DFT results

r2SCAN predicts that a neutral V(Mg) center (site 2 of 3) in monoclinic Bi1 Mg5 Rh6 (C2/m, #12) (36-atom supercell, referenced to the pure elements) has an E_f of 3.83 eV. PET-OMat-S (machine-learned potential) gives a neutral V(Ca) center in hexagonal Ca3 Mg4 (P63/m, #176) (Mg-rich limit, 28-atom supercell) an E_f of 0.69 eV. HSE06 predicts that a neutral Zn vacancy (site 1 of 3) in CdZn3S4 (R3m) (32-atom cell, from the pure elements) (remark: doubtful: it includes the strain energy of another functional's geometry) has an E_f of 5.33 eV. r2SCAN+D3(BJ) gives a neutral Li interstitial in Hf2Zr2S5Se3 (P3m1) (36-atom cell, from the pure elements) an E_f of -1.76 eV. r2SCAN+rVV10 predicts that a neutral V(In) center (site 2 of 3) in orthorhombic As4 Ga3 In3 Sb2 (Pmm2, #25) (24-atom supercell, referenced to the pure elements) has an E_f of 2.45 eV. BEEF-vdW gives a neutral Y vacancy in Y6In2O (Fm-3m) (36-atom cell, from the pure elements) (remark: doubtful: it includes the strain energy of another functional's geometry) an E_f of 1.28 eV. PET-MAD-S 1.6 (machine-learned potential) predicts that a neutral V(Ra) center in tetragonal Ag1 As2 Li1 Ra1 (I-4m2, #119) (25-atom supercell, referenced to the pure elements) has an E_f of 3.59 eV. PET-OMat-S (machine-learned potential) predicts that a neutral N(i) center in cotunnite-type CaF2 (Ca-rich limit, 48-atom supercell) has an E_f of 6.39 eV. WC gives a neutral V(Ga) center (7-fold site) in triclinic Ca1 Ga11 Pd1 (P-1, #2) (26-atom supercell, referenced to the pure elements) (remark: doubtful: it includes the strain energy of another functional's geometry) an E_f of 0.13 eV. BEEF-vdW predicts that a neutral V(La) center (site 1 of 2) in tetragonal As1 Ge5 La8 (I-4, #82) (28-atom supercell, referenced to the pure elements) (remark: doubtful: it includes the strain energy of another functional's geometry) has an E_f of 2.51 eV. MACE-MPA-0+D3(BJ) (machine-learned potential) gives a neutral V(Se) center (next to 1 Mg and 3 Zn) in tetragonal Mg1 Se5 Zn4 (I-4, #82) (30-atom supercell, referenced to the pure elements) an E_f of 3.71 eV. LDA gives a neutral H interstitial in Ge4Si11C (Cm) (32-atom cell, from the pure elements) (remark: doubtful: it includes the strain energy of another functional's geometry) an E_f of -0.67 eV. PBEsol gives a neutral C interstitial in Y3N2 (R-3m) (35-atom cell, N-rich) an E_f of -0.57 eV. r2SCAN+SOC predicts that a neutral Ca(Ir) center in tetragonal Ca1 Ir4 Zn8 (I4/mmm, #139) (26-atom supercell, referenced to the pure elements) (remark: doubtful: it includes the strain energy of another functional's geometry) has an E_f of 1.88 eV. LDA predicts that a neutral V(Sr) center in orthorhombic Bi1 Rh4 Sb3 Sr2 (C222, #21) (30-atom supercell, referenced to the pure elements) (remark: doubtful: it includes the strain energy of another functional's geometry) has an E_f of 4.17 eV. PBEsol gives a neutral Al vacancy (next to 8 Al, 2 Mo, 1 Ta and 1 Ti) in TiTaMo2Al8 (Imm2) (36-atom cell, from the pure elements) an E_f of 1.39 eV. r2SCAN predicts that a neutral V(Pd) center (site 5 of 5) in tetragonal Au1 Bi1 Pd14 (P4/mmm, #123) (32-atom supercell, referenced to the pure elements) has an E_f of 1.04 eV. HSE06 predicts that a neutral V(Mo) center in monoclinic Mo1 N3 Zr2 (C2/m, #12) (36-atom supercell, referenced to the pure elements) (remark: doubtful: it includes the strain energy of another functional's geometry) has an E_f of 1.37 eV. r2SCAN gives a neutral Ge(Be) center in tetragonal Be1 Ge1 Hg1 Se4 (I-4, #82) (35-atom supercell, referenced to the pure elements) an E_f of 2.38 eV. PBEsol predicts that a neutral V(S) center (site 2 of 3) in monoclinic Ca6 S5 (C2/m, #12) (S-rich limit, 33-atom supercell) has an E_f of 4.82 eV. PBEsol predicts that a neutral V(Sr) center (site 2 of 2) in trigonal Al2 Mo1 O9 Sr3 (P-3m1, #164) (45-atom supercell, referenced to the pure elements) has an E_f of 8.22 eV. LDA predicts that a neutral Zr vacancy (next to 6 Al, 7 Ni and 1 Pd) in Zr2PdNi3Al2 (P3m1) (32-atom cell, from the pure elements) (remark: doubtful: it includes the strain energy of another functional's geometry) has an E_f of 4.91 eV. r2SCAN+SOC predicts that a neutral S vacancy (next to 3 Sn) in HfSn3S6Se2 (C2/m) (24-atom cell, from the pure elements) (remark: doubtful: it includes the strain energy of another functional's geometry) has an E_f of 1.70 eV. PET-OMat-S (machine-learned potential) gives a neutral Al(W) center in cubic Al1 Ti2 W1 (Fm-3m, #225) (32-atom supercell, referenced to the pure elements) an E_f of -0.53 eV. r2SCAN predicts that a neutral vanadium interstitial in trigonal O6 Ta2 V1 (P-31m, #162) (27-atom supercell, referenced to the pure elements) has an E_f of 0.44 eV. SOGGA11 gives a neutral O vacancy (next to 2 Ta) in K3TiTa2O9 (P-3m1) (30-atom cell, from the pure elements) (remark: doubtful: it includes the strain energy of another functional's geometry) an E_f of -0.25 eV. PBEsol gives a neutral Mg-on-Ca antisite in CaMg2PBi (P3m1) (45-atom cell, from the pure elements) an E_f of 1.81 eV. r2SCAN gives a neutral Al(In) center in trigonal Al3 As3 In1 P1 (P3m1, #156) (32-atom supercell, referenced to the pure elements) an E_f of -0.78 eV. r2SCAN gives a neutral V(C) center in hexagonal C1 Ge2 Sn1 (P-6m2, #187) (32-atom supercell, referenced to the pure elements) an E_f of -0.57 eV. r2SCAN+D3(BJ)-ATM predicts that a neutral Al vacancy in AlSbSe4 (C2/m) (36-atom cell, from the pure elements) (remark: doubtful: it includes the strain energy of another functional's geometry) has an E_f of 3.42 eV. r2SCAN gives a neutral Pt(Co) center in rhombohedral Co3 Pt1 Sc2 (R-3m, #166) (24-atom supercell, referenced to the pure elements) (remark: doubtful) an E_f of -0.90 eV. PET-MAD-S 1.6 (machine-learned potential) predicts that a neutral V(N) center (next to 2 Hf and 4 Ti) in tetragonal C2 Hf1 N2 Ti3 (P4/mmm, #123) (32-atom supercell, referenced to the pure elements) has an E_f of 3.28 eV.